Calculated properties

solid Pt(C8H8F6NO2)2 (C8H8F6NO2 has SMILES COCCN=C(C=C([O-])C(F)(F)F)C(F)(F)F) (ordered model of a disordered molecular solid, space group P-1, 2 formula units in the primitive cell, assumed isostructural with the palladium analog) was studied in rev-vdW-DF2, where its lowest Γ-point optical phonon wavenumber equals 17 cm^-1.
solid C3H6AsN (SMILES C[As](C)C#N) (2 formula units per primitive cell of the P-1 molecular crystal) was studied in rev-vdW-DF2 (remark: the crystal's vibrations may need more k-points), where its lowest Γ-point optical phonon wavenumber equals 43 cm^-1.